Q: What does r²SCAN give for α-iron disilicide?
A: The shear modulus is 140 GPa and the tensile modulus is 340 GPa.
As measured, FeSi2 (Cmce) has a Young's modulus of 205 GPa.

Q: What does r²SCAN give for K3NaO (space group Pm-3m)?
A: The net spin moment is 0.00 μB/atom.